Simulation summary

Task: estimate the DFT (PBEsol) result for Ti2MoN3 (Immm, no. 71) (at 3 GPa).
Answer: volume 9.4 Å³ per atom

Q: What does PET-MAD-S 1.6 (machine-learned potential) give for Cu2CdSnS2Se2 (C2)?
A: The energy of formation is -0.50 eV per atom.

Q: What does DFT-LDA give for NiAl2 (C2/m, no. 12)?
A: The density of states within about 0.2 eV of the Fermi level is 0.407 states/eV per atom.

Task: estimate the DFT (PBEsol) result for V3In (Cmcm, no. 63).
Answer: volume 14.9 Å³ per atom

Measurements on unstrained ScP (Fm-3m) find a band gap of 1.1 eV (p to d gap).
Task: estimate the HSE06 hybrid DFT result for scandium phosphide (Fm-3m, no. 225) (on the lattice of GaP).
Answer: computed band gap 0.00 eV

Task: estimate the r2SCAN meta-GGA result for Y6NiGe2 (P-62m, no. 189) (-1% biaxial strain in the (10-10) plane).
Answer: computed band gap 0.00 eV

Task: estimate the r²SCAN+D3(BJ) result for Hf3S2Se2Te2 (P3m1, no. 156) (+1.8% shear strain between [1-100] and [0001]).
Answer: density of states within about 0.2 eV of the Fermi level 0.160 states/eV per atom, energy relative to the unstrained cell 0.253 meV/atom and shear stress 0.168 GPa

Q: What does DFT (PBEsol) give for LiYbCu2P2 (P-3m1)?
A: The bulk modulus is 98 GPa.

Task: estimate the HSE06 hybrid DFT result for Cs2ZnSi (Cmcm, no. 63) (-3% biaxial strain in the (001) plane, other dimensions held).
Answer: mean electron mass 0.44 electron masses

Task: estimate the PBEsol+SOC result for YMnCoGe2 (I-4m2).
Answer: computed band gap 0.00 eV

Q: What does DFT-LDA give for Cu2ZnSiTe4 (Aem2, no. 39) (remark: doubtful: it includes the strain energy of another functional's geometry)?
A: The energy relative to the I-42m order is 3.068 meV/atom.

Q: What does GAM give for LaAu2Zn2 (I4/mmm, no. 139)?
A: The volume is 22.9 Å³ per atom.